Computed values

We ran r2SCAN-D4//ωB97X-D3(BJ) on gaseous TaH (name: tantalum monohydride) (remark: a ground state's spin is unsure) and found that its E_elec(S = 2) − E_elec(S = 1) is -0.11 eV.
When gaseous RuF2(NH2)⁻ (triplet, anion of: amidodifluororuthenium) is calculated with r2SCAN-D4//ωB97X-D3(BJ), the E_elec(S = 2) − E_elec(S = 1) is 0.33 eV.
We ran ωB97M-V//ωB97X-D3(BJ) on gaseous Fe(C6H6) (name: (benzene)iron) (remark: spin-contaminated) and found that its E_elec(S = 2) − E_elec(S = 1) is 0.34 eV.
We ran PBE0-D3(BJ)//ωB97X-D3(BJ) on gaseous Re(OH)2⁺ (triplet, cation of: dihydroxorhenium) (remark: a ground state's spin is unsure) and found that its E_elec(S = 2) − E_elec(S = 1) is -0.07 eV.
We ran B2GP-PLYP-D3(BJ)//ωB97X-D3(BJ) on gaseous VS⁻ (triplet, anion of: vanadium monosulfide) (remark: a ground state's spin is unsure) and found that its E_elec(S = 2) − E_elec(S = 1) is 0.10 eV.
When gaseous MoCp(NH2) (name: amido(cyclopentadienyl)molybdenum) is calculated with PBE0-D3(BJ)//ωB97X-D3(BJ), the E_elec(S = 2) − E_elec(S = 1) is 0.20 eV.
We ran r2SCAN-D4//ωB97X-D3(BJ) on gaseous RuClBr2⁺ (triplet, cation of: dibromochlororuthenium) (remark: a ground state's spin is unsure) and found that its E_elec(S = 2) − E_elec(S = 1) is 0.08 eV.
We ran ωB97M-V//ωB97X-D3(BJ) on gaseous WCp(NO) (name: (cyclopentadienyl)(nitrosyl)tungsten) (remark: a ground state's spin is unsure; spin-contaminated) and found that its E_elec(S = 2) − E_elec(S = 1) is 0.02 eV and its singlet–triplet splitting ΔEST (singlet minus triplet, no ZPE) is 0.19 eV.
We ran ωB97M-V//ωB97X-D3(BJ) on gaseous Mo(CO)(PMe3) (name: carbonyl(trimethylphosphine)molybdenum) and found that its E_elec(S = 2) − E_elec(S = 1) is 0.21 eV.
When gaseous RuH⁻ (triplet, anion of: ruthenium monohydride) is calculated with ωB97M-V//ωB97X-D3(BJ) (remark: spin-contaminated), the E_elec(S = 2) − E_elec(S = 1) is 0.34 eV.
We ran B2GP-PLYP-D3(BJ)//ωB97X-D3(BJ) on gaseous IrF5 (name: iridium pentafluoride) and found that its E_elec(S = 2) − E_elec(S = 1) is 0.27 eV.
We ran B2GP-PLYP-D3(BJ)//ωB97X-D3(BJ) on gaseous ReMe3 (name: trimethylrhenium) and found that its E_elec(S = 2) − E_elec(S = 1) is 0.51 eV.
We ran ωB97M-V//ωB97X-D3(BJ) on gaseous OsCl3⁺ (triplet, cation of: osmium trichloride) and found that its E_elec(S = 2) − E_elec(S = 1) is 0.52 eV.
When gaseous RuCl2(NH2)⁺ (triplet, cation of: amidodichlororuthenium) is calculated with B2GP-PLYP-D3(BJ)//ωB97X-D3(BJ) (remark: spin-contaminated), the E_elec(S = 2) − E_elec(S = 1) is 0.35 eV.
We ran r2SCAN-D4//ωB97X-D3(BJ) on gaseous ReOCl (name: chlorooxorhenium) and found that its E_elec(S = 2) − E_elec(S = 1) is 0.29 eV.
When gaseous CoF (name: cobalt monofluoride) is calculated with PBE0-D3(BJ)//ωB97X-D3(BJ) (remark: a ground state's spin is unsure), the E_elec(S = 2) − E_elec(S = 1) is 0.06 eV.
When gaseous WHF2⁻ (triplet, anion of: difluorohydridotungsten) is calculated with PBE0-D3(BJ)//ωB97X-D3(BJ) (remark: a ground state's spin is unsure), the E_elec(S = 2) − E_elec(S = 1) is 0.01 eV.
We ran ωB97M-V//ωB97X-D3(BJ) on gaseous Mo(O)Et⁻ (triplet, anion of: ethyloxomolybdenum) (remark: a ground state's spin is unsure) and found that its E_elec(S = 2) − E_elec(S = 1) is 0.09 eV.
When gaseous MoO(OEt)⁻ (triplet, anion of: ethoxooxomolybdenum) is calculated with r2SCAN-D4//ωB97X-D3(BJ), the E_elec(S = 2) − E_elec(S = 1) is 0.16 eV.
When gaseous RuCl3⁺ (triplet, cation of: ruthenium trichloride) is calculated with PBE0-D3(BJ)//ωB97X-D3(BJ), the E_elec(S = 2) − E_elec(S = 1) is 0.07 eV.
We ran B2GP-PLYP-D3(BJ)//ωB97X-D3(BJ) on gaseous RhOF (name: fluorooxorhodium) and found that its E_elec(S = 2) − E_elec(S = 1) is 0.51 eV.
When gaseous OsS2 (name: osmium disulfide) is calculated with B2GP-PLYP-D3(BJ)//ωB97X-D3(BJ), the E_elec(S = 2) − E_elec(S = 1) is 0.69 eV.
We ran r2SCAN-D4//ωB97X-D3(BJ) on gaseous Mo(NtBu)H⁻ (triplet, anion of: (tert-butylimido)hydridomolybdenum) (remark: a ground state's spin is unsure) and found that its E_elec(S = 2) − E_elec(S = 1) is -0.15 eV.
When gaseous V(SH)2⁺ (triplet, cation of: bis(sulfanyl)vanadium) is calculated with ωB97M-V//ωB97X-D3(BJ), the E_elec(S = 2) − E_elec(S = 1) is 0.60 eV.
When gaseous Nb(NEt2)2⁻ (triplet, anion of: bis(diethylamido)niobium) is calculated with r2SCAN-D4//ωB97X-D3(BJ), the E_elec(S = 2) − E_elec(S = 1) is 0.09 eV.
We ran B2GP-PLYP-D3(BJ)//ωB97X-D3(BJ) on gaseous Ru(NH2)2 (name: diamidoruthenium) (remark: a ground state's spin is unsure) and found that its E_elec(S = 2) − E_elec(S = 1) is 0.16 eV.
We ran ωB97M-V//ωB97X-D3(BJ) on gaseous CoHF⁺ (triplet, cation of: fluorohydridocobalt) (remark: spin-contaminated) and found that its E_elec(S = 2) − E_elec(S = 1) is 0.31 eV.
We ran ωB97M-V//ωB97X-D3(BJ) on gaseous Mo(iPrCp)⁺ (triplet, rearranged, cation of: (isopropylcyclopentadienyl)molybdenum) and found that its E_elec(S = 2) − E_elec(S = 1) is 0.23 eV.
When gaseous WF3⁻ (triplet, anion of: tungsten trifluoride) is calculated with ωB97M-V//ωB97X-D3(BJ), the E_elec(S = 2) − E_elec(S = 1) is 0.50 eV.
When gaseous Co(NMe2) (name: (dimethylamido)cobalt) is calculated with r2SCAN-D4//ωB97X-D3(BJ) (remark: a ground state's spin is unsure), the E_elec(S = 2) − E_elec(S = 1) is 0.11 eV.
When gaseous Ru(MeCp)⁻ (triplet, anion of: (methylcyclopentadienyl)ruthenium) is calculated with ωB97M-V//ωB97X-D3(BJ) (remark: a ground state's spin is unsure), the E_elec(S = 2) − E_elec(S = 1) is -0.05 eV.
We ran PBE0-D3(BJ)//ωB97X-D3(BJ) on gaseous MoO(Me-amd)⁻ (triplet, anion of: (N,N'-dimethylacetamidinato)oxomolybdenum) (remark: a ground state's spin is unsure) and found that its E_elec(S = 2) − E_elec(S = 1) is 0.12 eV.